Computed values

We ran r2SCAN+rVV10 on phenol adsorbed on clean W(110) surface (in-plane cell area 1.13 nm²) and found that its shortest distance from the molecule's C to the surface's W is 2.18 angstrom, its shortest distance from the molecule's O to the surface's W is 2.35 angstrom, its max. intramolecular C-C elongation (adsorbed vs. gas phase) is 6 % and its sum of the Bader net atomic charges over the adsorbed molecule is -1.19 e.